Simulation summary

| Crystal | System | Theory | Remark | Result |
|---|---|---|---|---|
| SiH3CH3 on Si-terminated tetragonal WSi2(112) with 12.9 preadsorbed O atoms per nm² | 1.24 nm² cell | RPBE//rev-vdW-DF2 | the same calculation in rev-vdW-DF2 missed its lab check on clean surfaces; the surface itself rearranges; may include a further rebuilding of the surface; it binds differently on the clean surface | change in adsorption energy from the clean surface (positive if weaker) -0.11 eV |
| bare m-HfO2(-111) surface | N atom (in C2H6N; bonded to 2 C, and to Hf of the surface) of the adsorbed product of the step Ta(NMe2)5 → Ta(NMe2)4* + NMe2*, coverage 0.76 per nm² | r2SCAN on r2SCAN+rVV10 geometries | the product may have lower forms | Bader charge of N (ground state) -1.29 e; Bader charge of N (with the core hole, counting its charge) -1.19 e; adsorbate's gain of Bader electrons with the core hole (which overstates the charge transfer) 0.28 |
| the reaction N2H4* → 2 NH2* on Ir(111) precovered with 7.8 Cl per nm² | 1.03 nm² cell | rev-vdW-DF2 | this method missed its lab check on clean surfaces' barriers; the layer rearranges into a higher form than its reference, and a lower one may exist; the search may have missed a lower arrangement of the layer; the saddle is mainly another motion than the bond's breaking | activation barrier from the adsorbed reactant 1.09 eV; reverse activation barrier from the separately adsorbed products 0.73 eV |
| Si vacancy on the Si-terminated (101) surface of ThSi2-type LaSi2 | ideal cut | PBEsol + transition-state theory with r2SCAN vibrations | the same calculation in r2SCAN missed its lab check on pure metals' adatoms; its lowest form is 2 × Si vacancy plus Si adatom; a lower form of the defect may exist; may not be converged with the cell's size; another, rearranged cut of this plane is lower; this ideal face wouldn't be stable in equilibrium | log10 of the defect's own diffusion coefficient in cm²/s at 300 °C (along [010]) -14.2 |